{"formula": "MgSiAsP", "sg": "I2₁2₁2₁, orthorhombic", "xc": "GGA-PBEsol", "energy of formation [eV per atom]": -0.35}
{"formula": "potassium hexafluorotantalate", "sg": "Fm3̄m, cubic", "xc": "r²SCAN", "energy of formation [eV per atom]": -3.49}
{"formula": "ZrAuInSn", "sg": "Pmmm, orthorhombic", "xc": "GGA-PBEsol", "energy of formation [eV per atom]": -0.43}
{"formula": "InGaS₂", "sg": "C2/c, monoclinic", "xc": "DFT-LDA", "energy of formation [eV per atom]": -0.65}
{"formula": "CaCuPtSi2", "sg": "I-4m2", "xc": "MS1", "energy of formation [eV per atom]": -0.59}
{"formula": "Y₃GeTe₂", "sg": "P3̄m1, trigonal", "xc": "rMS-RPBEl", "energy of formation [eV per atom]": -1.31}
{"formula": "ScAgSn", "sg": "F4̄3m, cubic", "xc": "HSE", "energy of formation [eV per atom]": -0.48}
{"formula": "Ge₃As₄", "sg": "I4̄3d, cubic", "xc": "GGA-PBEsol", "energy of formation [eV per atom]": 0.18}
{"formula": "GaAl₄P₂As₃", "sg": "Imm2, orthorhombic", "xc": "r²SCAN", "energy of formation [eV per atom]": -0.63}
{"formula": "Rb₂AsOF₅", "sg": "I4mm, tetragonal", "xc": "DFT-LDA", "remark": "doubtful: it includes the strain energy of another functional's geometry", "energy of formation [eV per atom]": -2.50}
{"formula": "Al₂Ga₃P₃Se₃", "sg": "Pm, monoclinic", "xc": "GGA-PBEsol", "energy of formation [eV per atom]": -0.56}
{"formula": "Sc₂NiAl", "sg": "P4/mmm, tetragonal", "xc": "AM05", "energy of formation [eV per atom]": -0.47}
{"formula": "Hf₃C₂", "sg": "P3̄m1, trigonal", "xc": "GGA-PBEsol", "energy of formation [eV per atom]": -0.83}
{"formula": "MgY₂Li", "sg": "P4mm, tetragonal", "xc": "GGA-PBEsol", "energy of formation [eV per atom]": 0.02}
{"formula": "Mo3WO8", "sg": "Pm-3m", "xc": "r²SCAN", "energy of formation [eV per atom]": -1.93}
{"formula": "IrPt", "sg": "I4₁/amd, tetragonal", "xc": "PET-OMat-S (machine-learned potential)", "energy of formation [eV per atom]": 0.06}